{"compound": "polar orthorhombic (Pca21) Hf0.5Zr0.5O2 with S on 6.25% of the anion sites", "system": "fully relaxed (zero stress), one Hf₁₆Zr₁₆O₆₀S₄ SQS realization, single ferroelectric domain, Voigt axes 1 ∥ long lattice vector and 3 ∥ P counted from fluorite", "method": "r2SCAN+rVV10", "clamped-ion contribution to the piezoelectric constant e33 [C/m2]": 0.52, "ion-relaxation contribution to e33 [C/m2]": -2.35, "clamped-ion elastic constant C33 [GPa]": 386}
{"compound": "Pca21-phase Hf₀.₅Zr₀.₅O₂ doped with 3.12% La and 3.12% Ga (cation-site basis) and containing 1.56% compensating O vacancies (O-site basis)", "system": "fully relaxed (zero stress), one Hf₁₅Zr₁₅LaGaO₆₃ SQS realization, single ferroelectric domain, Voigt axes 1 ∥ long lattice vector and 3 ∥ P counted from fluorite", "method": "r2SCAN+rVV10", "clamped-ion contribution to the piezoelectric constant e33 [C/m2]": 0.56, "ion-relaxation contribution to e33 [C/m2]": -2.25, "clamped-ion elastic constant C33 [GPa]": 420}